gas-phase reaction Sr(allyl)2 → Sr(allyl) + allyl | PBE0-D3(BJ) | shortest Sr–C bond distance to the departing ligand in the reactant: 2.699 Å | max. Sr-C bond length, leaving ligand in reactant: 2.724 Å | summed Wiberg-Mayer bond order to the departing ligand: 0.38 | net charge on the dissociating ligand in the undissociated reactant from Bader analysis: -0.77 e | electronic dissociation energy to unrelaxed fragments: 253 kJ/mol